Computed values

Calculations on orthorhombic PtAuAl (Cmmm) (1 + 1 superlattice) with hybrid DFT (HSE06) yield a formation energy of -0.66 eV/atom. With MACE-MPA-0 (machine-learned potential), we obtain for Co6NiPt (P4/mmm) (1 + 1 superlattice) a bulk modulus of 206 GPa. With SCAN, we obtain for orthorhombic SrCaPd4Al2 (Pmm2) (1 + 1 superlattice) (remark: doubtful: it includes the strain energy of another functional's geometry) a formation energy of -0.86 eV/atom. With hybrid DFT (HSE06), we obtain for orthorhombic ordered GeAs0.5P0.5 (Aem2) (4 + 4 superlattice) a calculated band gap of 0.00 eV.